First-principles data

We ran r2SCAN+rVV10 on NaCuTiS3 (space group Cmcm) and found that its calculated density is 3.61 g/cm3, its energy relative to the most stable decomposition products is 22 meV per atom and its cohesion energy is 4.47 eV per atom.
We ran r2SCAN+rVV10 on Pt3C2O2 (space group P-31m, No. 162) and found that its solar-weighted absorptance of a planar surface is 48 %, its −ε′/ε″ (1064 nm) is 1.59, its power reflection coefficient at 1064 nm is 69 %, its visible light transmission (VLT) at 10 nm film thickness is 53 %, its absolute reflectance anisotropy between polarizations at 1064 nm is 53 points and its ωp,mid/ωp,max (principal values) is 1.
We ran r2SCAN+rVV10 on K3Li2Th3P4 (space group P-3m1, No. 164) and found that its cell volume per atom is 30 Å³/atom.
When La4Bi3Te (space group Pm-3m, No. 221) is calculated with isotropic Eliashberg theory in r2SCAN, the Tc (iso. Eliashberg, r2SCAN) is 0.0 K.
We ran r2SCAN+D4 on AgIO3 (space group Pbca) and found that its frequency of the lowest-lying optic mode at the zone centre is 22 1/cm, its frequency of the highest optical mode at the Γ point (LO–TO splitting included) is 777 1/cm and its smallest eigenvalue of the total (electronic + ionic) static dielectric tensor is 10.15.
When MoO(SeO3)2 (space group P1) is calculated with r2SCAN+rVV10, the calculated energy band gap is 1.9 eV.
When ordered NaZnAs0.5P0.5 (space group P-6m2, No. 187) is calculated with GGA-PBEsol, the net spin moment is 0.0 Bohr magnetons per atom.
When Ca6Tl5F2 (space group I4/mmm, No. 139) is calculated with PBE, from the Fermi surface, the average Drude plasma frequency is 4.75 eV.
When BaZr(AsO4)2 (space group C2/m, No. 12) is calculated with r²SCAN, the ΔHf is -2.4 eV per atom.
When K3NaV2O7 (space group C2/m) is calculated with r2SCAN+rVV10, the net spin moment is 0.0 Bohr magnetons per atom.
When MoGa3 (space group I4/mmm, No. 139) is calculated with r²SCAN, the maximum magnetic moment on an individual atom is 0.80 μ_B, the magnetisation μ0M is 0.00 T, the unsigned degree of spin polarisation at EF is 0.0 % and the energy of the lowest non-ferromagnetic order relative to the ferromagnetic state is -8 meV per magnetic atom.
We ran r²SCAN on Sr6Si2NH (space group R-3) and found that its conduction-band effective mass is 0.34 m_0.
When MgGa2Te2Se2 (space group P1, No. 1) is calculated with r²SCAN, the net spin moment is 0.0 Bohr magnetons per atom.
When Li2UF6 (space group P31m, No. 157) is calculated with HSE, the calculated min. direct gap is 3.55 eV and the calculated density is 5.99 g/cm3.
We ran r²SCAN on CsLuS2 (space group P63/mmc, No. 194) and found that its εs is 12.
We ran r2SCAN+rVV10 on In3SbTe (space group I41md, No. 109) (spin polarization neglected) and found that its calculated energy band gap is 0.0 eV.
We ran r²SCAN on PbLu2S4 (space group Pnma, No. 62) and found that its net spin moment is 0.0 Bohr magnetons per atom.
When ScIrSn4 (space group P4/nbm, No. 125) is calculated with r2SCAN, for the best-conducting or the mean polarisation, the lowest plasmon energy ħω_p (highest-conductivity or averaged polarization) is 15.42 eV.
When orthorhombic Ca3AsN is calculated with r²SCAN, the εs is 25.
We ran r2SCAN+rVV10 with independent particles and HSE06's gap, where absorption reaches 1 per μm on CrCl2 (space group P42/mnm, No. 136) (gap: HSE06, wavelength: 589, thickness: 500) (remark: by direct transitions alone, 0.04 eV above the indirect gap) and found that its threshold energy hν for an absorption coefficient of 1 per micron is 3.51 eV.
When antifluorite K2S is calculated with r2SCAN+rVV10 with independent particles and HSE06's gap, at long wavelengths, the Δn(ω→0) in the IPA is 0.000 and the n(0) (IPA) is 1.75.
When Y7Pt3 (space group P63mc) is calculated with GGA-PBEsol, the spin polarization of the current (negative for minority spin) is 1 %.
When Na2InNbS4 (space group I-42m, No. 121) is calculated with HSE, the calculated energy band gap is 2.0 eV.
When AgCd2InSe4 (space group Pmn21, No. 31) is calculated with r2SCAN+rVV10, the effective hole mass mh* along the direction of largest mass is 1.56 m_0, the vertical energy spacing from the valence band edge to the next band below is 0.04 eV, the smallest vertical gap to the next band up among states near the conduction band edge is 1.34 eV, the smallest energy separation to the next band among states near the valence band maximum is 0.00 eV, the magnitude of the exchange splitting of the conduction band edge is 0.00 eV and the absolute VBM offset between spin channels is 0.00 eV.
When BiSBr (space group C2/m, No. 12) is calculated with r2SCAN+rVV10 with independent particles and r2SCAN+rVV10's gap, the independent-particle electronic dielectric constant is 8.17 and the spread of the absorption onset energy E_onset between polarisations is 0.35 eV.
When CaP (space group Fm-3m, No. 225) is calculated with GGA-PBEsol, the cell volume per atom is 24 Å³/atom.
When TaIr5PtSn (space group P4/mmm, No. 123) is calculated with r²SCAN, the calculated density is 19.80 g/cm3, the energy relative to the most stable decomposition products is 51 meV per atom, the cohesion energy is 7.04 eV per atom and the electronic density of states at the Fermi level N(EF) is 0.42 per eV per atom.
We ran r²SCAN on CsKPtP2 (space group Cmcm) and found that its optical dielectric constant is 7.18.
When Ba(N3)2 (space group P21/m) is calculated with HSE, the optical dielectric constant is 2.84, the frequency of the lowest-lying optic mode at the zone centre is 45 1/cm and the frequency of the highest optical mode at the Γ point (LO–TO splitting included) is 2303 1/cm.
We ran r2SCAN+rVV10 on CsRbPdP2 (space group Cmcm, No. 63) and found that its cell volume per atom is 30 Å³/atom.
We ran r²SCAN on Cd3Co2O6 (space group C2/m) and found that its cell volume per atom is 12 Å³/atom.
When Zn2GeSe4 (space group I-4, No. 82) is calculated with r²SCAN, the calculated density is 5.15 g/cm3, the energy relative to the most stable decomposition products is 16 meV per atom and the cohesion energy is 3.03 eV per atom.